Computed values

amorphous InGaZnO4 (cooled at 3 K/ps), O atom (bonded to 1 In, 2 Ga and 1 Zn; 2.88 Å from the defect) at an O vacancy holding one H (charge +1; as H on metal; the missing O was bonded to 1 In, 1 Ga and 2 Zn; nearest metals Zn at 1.7 Å, Zn at 1.8 Å, Ga at 2.1 Å, In at 3.0 Å and Zn at 3.2 Å) | LAK on r2SCAN geometries (remark: such values missed their lab check; a learned potential made the glass; includes a lasting rearrangement of the glass) | ¹⁷O QCC (C_Q) -2.22 MHz